{"compound": "Ba2O6RuSr", "space_group": "Fm-3m, cubic", "method": "PBEsol", "density of states within about 0.2 eV of the Fermi energy [states/eV per atom]": 0.525, "spin polarisation in the vicinity of the Fermi level [%]": 83.00, "single-crystal elastic constant C11 [GPa]": 233.0, "single-crystal elastic constant C12 [GPa]": 54.96, "single-crystal elastic constant C44 [GPa]": 10.33, "maximum atom-resolved spin moment [μB]": 1.207}
{"compound": "InNbS3", "space_group": "P21/m", "system": "on the lattice of AuNbS3", "method": "HSE06+D3(BJ)", "density of states within about 0.2 eV of the Fermi energy [states/eV per atom]": 0.217}
{"compound": "Al4Ni3Ru2W", "space_group": "P4mm, tetragonal", "system": "+3% uniaxial strain along [110]", "method": "r2SCAN", "density of states within about 0.2 eV of the Fermi energy [states/eV per atom]": 0.606, "uniaxial normal stress (compression negative) [GPa]": 7.374}
{"compound": "V2Ni3", "space_group": "Cmcm", "method": "WC", "density of states within about 0.2 eV of the Fermi energy [states/eV per atom]": 1.133, "spin polarisation in the vicinity of the Fermi level [%]": -7.30, "maximum atom-resolved spin moment [μB]": 0.395}
{"compound": "AsSe5Zr4", "space_group": "C2/m, monoclinic", "method": "v2-sregTM", "density of states within about 0.2 eV of the Fermi energy [states/eV per atom]": 0.410}
{"compound": "CoCN2", "space_group": "P63/mmc", "method": "vdW-DF-cx", "density of states within about 0.2 eV of the Fermi energy [states/eV per atom]": 0.387}
{"compound": "NbN", "space_group": "Fm-3m", "system": "on the lattice of HfN", "method": "r2SCAN", "remark": "doubtful", "density of states within about 0.2 eV of the Fermi energy [states/eV per atom]": 0.491}
{"compound": "AsGa5N3P", "space_group": "R3m, rhombohedral", "method": "LAK", "remark": "doubtful", "density of states within about 0.2 eV of the Fermi energy [states/eV per atom]": 0.046}